Compound & System & Functional & Remark & Kinetic energy of the projectile at t = 26 fs [eV] & Kinetic energy of the projectile at t = 33.8 fs [eV] & Kinetic energy of the projectile at t = 40.7 fs [eV] & Kinetic energy of the projectile at t = 47.4 fs [eV] & Kinetic energy of the projectile at t = 60.6 fs [eV] & Kinetic energy of the projectile at t = 67.1 fs [eV] \\
\hline
chlorinated monoclinic HfO$_2$(-111) with 2.3 terminal Cl per nm² and 6.9 bridging Cl per nm² & one impact of a neutral 50 eV Ar atom, incident along the normal, aimed at a point 0.1 Å from the highest Hf atom, on a line that passes 0.10 Å from Hf at the top and 1.27 Å from O 1.5 Å below the top, slab at 0 K, depths below the host's highest atom, negative above it & r2SCAN molecular dynamics & one trajectory, not a mean & 2.07 & 17.36 & 19.27 & 19.92 & 20.14 & 20.14 \\